At the r²SCAN level, SrY2Ag2 (P4/mbm) shows a colour CIELAB (L*) of 80, a colour CIELAB (a*) of -1, a colour CIELAB (b*) of 9 and a colour CIELAB (C*) of 9. According to r²SCAN, tetragonal V2Ru3In (#123) has a colour CIELAB (L*) of 82, a colour CIELAB (a*) of 0.00, a colour CIELAB (b*) of 0.00 and a colour CIELAB (C*) of 1. At the r²SCAN level, Sr2CuZnGa2 (Ibam) shows a colour CIELAB (L*) of 82, a colour CIELAB (a*) of 0.00, a colour CIELAB (b*) of 1 and a colour CIELAB (C*) of 1. At the r2SCAN+rVV10 level, orthorhombic Y4SbTe3 (#65) shows a colour CIELAB (L*) of 50, a colour CIELAB (a*) of -2, a colour CIELAB (b*) of -12 and a colour CIELAB (C*) of 12. At the r²SCAN level, Sc3Rh4Bi (R-3m) shows a colour CIELAB (L*) of 75, a colour CIELAB (a*) of -7, a colour CIELAB (b*) of 10 and a colour CIELAB (C*) of 12. According to r²SCAN, orthorhombic LaRu2CP (#63) has a colour CIELAB (L*) of 75, a colour CIELAB (a*) of -1, a colour CIELAB (b*) of -1 and a colour CIELAB (C*) of 1. According to r2SCAN+rVV10, tetragonal Au2InGaTe4 (#82) has a colour CIELAB (L*) of 64, a colour CIELAB (a*) of 6, a colour CIELAB (b*) of -1 and a colour CIELAB (C*) of 6. At the r²SCAN level, orthorhombic La2RhAgZn4 (#38) shows a colour CIELAB (L*) of 80, a colour CIELAB (a*) of -2, a colour CIELAB (b*) of 4 and a colour CIELAB (C*) of 4. According to r²SCAN, hexagonal ErPdAl (#189) has a colour CIELAB (L*) of 75, a colour CIELAB (a*) of 0.00, a colour CIELAB (b*) of 2 and a colour CIELAB (C*) of 2. At the r²SCAN level, tetragonal MgCo2NiC (#123) shows a colour CIELAB (L*) of 78, a colour CIELAB (a*) of 0.00, a colour CIELAB (b*) of 8 and a colour CIELAB (C*) of 8. At the r²SCAN level, orthorhombic Zr3Zn2Al (#65) shows a colour CIELAB (L*) of 80, a colour CIELAB (a*) of 1, a colour CIELAB (b*) of 1 and a colour CIELAB (C*) of 1. According to r²SCAN, Au2ZrSn (P4/mmm) has a colour CIELAB (L*) of 77, a colour CIELAB (a*) of -2, a colour CIELAB (b*) of 4 and a colour CIELAB (C*) of 5.